| Compound | Space group | Case | Theory | Remark | Result |
|---|---|---|---|---|---|
| Si–Si cleavage step in silicon wet etching by aqueous OH⁻ with N(CH3)4⁺ (cluster model Si(SiH3)3-SiH3) | - | 3 further explicit waters, etchant at 1 mol/L, its parts already together, associative path | ωB97M-V/SMD//B3LYP-D4 | this method missed its lab check | ΔG(separated reactants → product complex) at 25 °C -52.7 kJ/mol |
| bare Cu(111) | - | band of the umbrella of CH3 bonded to Si (3 modes per cell) at the reacting site after the step SiMe3(NMe2) → SiMe3* + NMe2*, 0.9 nm² cell | r²SCAN+rVV10 | such values missed their lab check in r2SCAN+rVV10; the product may have lower forms | harmonic wavenumber of the lowest mode in the band 1236 1/cm; highest harmonic frequency in the band 1251 1/cm |
| amorphous indium gallium zinc oxide with an atomic ratio of In:Ga:Zn = 1:3:2 | - | Zn atom (bonded to 5 O at 1.90 to 2.38 Å), defect-free, quenched sample 6 | HSE06 on r²SCAN geometries | such values missed their lab check; a learned potential made the glass | C_Q (e²qQ/h) of ⁶⁷Zn -26.6 MHz |
| cubic CeO2 | - | Mn substituting for Ce | r2SCAN | - | closest manganese–oxygen distance, charge state +3 1.62 Å; Δr(Mn) from the lattice site, q = +3 0.00 Å; closest manganese–oxygen distance, charge state +2 1.67 Å; Δr(Mn) from the lattice site, q = +2 0.00 Å; closest manganese–oxygen distance, charge state +1 1.73 Å; Δr(Mn) from the lattice site, q = +1 0.00 Å |
| Mo(110)-(2×1) with 0.5 ML of O in threefold hollow sites | - | surface Mo atom (bonded to O and 10 Mo, and to C of the adsorbate; 1.1 Å below the adsorbate-free surface's top heavy atom) beside intact adsorbed CF2, coverage 0.89 per nm² | RPBE ΔSCF on r²SCAN+rVV10 geometries | its lab check passed, but had no case like this | EB(Mo 3d5/2) (EF = 0, calibrated to one experimental line) 227.94 eV; ΔBE(Mo 3d5/2) vs. the substrate peak 0.05 eV |
| amorphous indium-zinc oxide (1:3 In:Zn) | - | O atom (bonded to 2 In and 2 Zn; to 1 In and 2 Zn without the defect; 3.90 Å from the defect) at an O vacancy holding two H (charge +2; as one H on metal and a hydroxyl; the missing O was bonded to 1 In and 3 Zn; nearest metals In at 1.9 Å, Zn at 2.2 Å, Zn at 2.2 Å, Zn at 2.3 Å and In at 3.3 Å) | HSE06 on r²SCAN geometries | such values missed their lab check; a learned potential made the glass | NQCC C_Q for ¹⁷O -1.90 MHz |
| cubic Y2O3 | Ia-3, #206 | Sn substituting for Y, charge -2, spin 1/2, on the Y site with 6 O at a mean 2.28 Å, about C3 symmetry, nucleus: Y with 6 O at 2.25 to 2.32 Å, 5.9 Å from the atom with the most spin, mean of 3 alike | HSE06 | this charge is never the stable one; the isotropic part lacks core polarization | ⁸⁹Y isotropic hyperfine coupling constant -0.71 MHz; Y-89 axial HFCC b (A∥ = a_iso + 2b) -0.09 MHz |
| CoAl | Pm-3m | in tension along [100], other stresses relaxed | r2SCAN | run without spin, though a magnetic state lies lower at the highest stress; past the first instability in r2SCAN | ε_trans along [010] at ε_axial = +57.5% -11.0 %; ε_trans along [010] at ε_axial = +60% -11.1 %; ε_trans along [010] at ε_axial = +62.5% -11.3 %; ε_trans along [010] at ε_axial = +65% -11.5 %; ε_trans along [010] at ε_axial = +67.5% -11.5 %; ε_trans along [010] at ε_axial = +70% -11.7 % |
| SiO2 (amorphous, surface OH: 4.1 nm⁻²) | - | band of the scissor of CH2 bonded to C and N (mixed with the antisymmetric deformation of CH3 bonded to C; the higher in wavenumber of 2 such; one mode per cell) at the reacting site before the step O-H* + (O)2Hf(NEtMe)2* → (O)3Hf(NEtMe)* + HNEtMe (earlier: Hf(NEtMe)4 binds at O-H and loses NEtMe as HNEtMe, then the grafted group loses NEtMe as HNEtMe to another O-H), 1.5 nm² cell | r²SCAN+rVV10 | not checked against measurements; one small patch, and a learned potential made the glass | infrared intensity I⊥ (per cell, field perpendicular to the surface plane) 0.4 km/mol |
| m-HfO2 | - | In substituting for Hf complexed with Nb substituting for Hf, net spin 1 μB at charge +1 and 0 μB at charge 0 | HSE06 | such values missed their lab check | accepting-mode phonon energy ħΩ for charge state +1, along the +1/0 configuration coordinate 26 meV; relaxation energy in charge state 0, from the equilibrium geometry of charge state +1 1.26 eV; Huang–Rhys factor S for relaxation in charge state 0 from the geometry of charge state +1 37; accepting-mode phonon energy ħΩ for charge state 0, along the +1/0 configuration coordinate 29 meV; emission FWHM at 0 K for electron capture in charge state +1 0.53 eV |
| second intermediate in the aqueous cleavage of the Ge-Ge bond of Ge(OGeH3)3-GeH3 (a cluster model of germanium under its native oxide) by F⁻ | - | 3 further explicit waters, etchant at 1 mol/L, associative path; at this point: with the bond broken and a new group on the center | ωB97M-V/SMD//B3LYP-D4 | - | charge of the central Ge in Knizia's intrinsic atomic orbital scheme 1.79 e; IAO charge on the leaving Ge -0.39 e; Wiberg index of the Ge–F bond just formed 0.60 |
| glassy In2O3 | - | O atom (of a hydroxyl; neighbours In at 2.10 Å (which has 5 O), In at 2.27 Å (6 O); H at 0.981 Å; 0.98 Å from the defect) at interstitial H (charge +1; as a hydroxyl; nearest metals In at 2.6 Å, In at 2.6 Å, In at 2.6 Å, In at 2.7 Å and In at 2.8 Å) | r²SCAN ΔSCF | a learned potential made the glass; without the cell's charged background, about 0.2 eV higher per unit of positive charge | ΔBE(O 1s) relative to the O mean in the defect-free film 1.26 eV |